Simulation summary

Eu₃Bi₂ (#167) / PBEsol / elastic stiffness c33: 20.10 GPa / elastic stiffness c44: 3.98 GPa / maximum spin magnetic moment on a single atom: 6.884 Bohr magnetons / isotropic Poisson ratio (VRH): 0.410 / polycrystalline P-wave velocity: 2.051 km/s / polycrystalline shear wave velocity: 0.802 km/s
Ru₂Co₃Pd₂ (#12), on the lattice of Fe2Co3Pd2 / PBEsol / magnetization M: 0.62 μ_B/atom
Cu4AgAl5 (P4/mmm) / PET-OMAD-S (machine-learned potential) / cell volume per atom: 13.6 A^3/atom
Fe₇Co₂ (#164), +0.5% biaxial strain in the (0001) plane / PBEsol / theoretical Eg: 0.00 eV